{"formula": "solid Re(C6H5O)(CO)3 (C6H5O has SMILES [O-]C=C1C=CC=C1)", "case": "molecular crystal, space group P21/c, 4 formula units per primitive cell", "xc": "rev-vdW-DF2", "mean r(Re–C) [Å]": 2.168, "shortest O···H contact between neighbouring molecules [Å]": 2.33, "shortest O···C contact between neighbouring molecules [Å]": 3.05, "shortest C···H contact between neighbouring molecules [Å]": 2.92, "shortest Re···O contact between neighbouring molecules [Å]": 4.12}